First-principles data

compound & symmetry & case & method & result \\
\hline
CoNiSi & F$\bar{4}$3m, cubic & - & r²SCAN & net magnetization 0.68 μB/atom \\
ordered W$_{0.5}$Mo$_{0.5}$Se$_2$ & - & nanosheet, -0.75% uniaxial strain in its plane, at right angles to a shortest lattice vector & PBEsol & unit-cell parameter a 3.276 angstrom; unit-cell edge length b 5.625 angstrom; mean NN distance 2.515 angstrom; thickness t measured between outermost atomic centres 3.347 angstrom; d$_{min}$(Se–first shell) 2.514 angstrom; first-shell Se bond distance (max.) 2.524 angstrom \\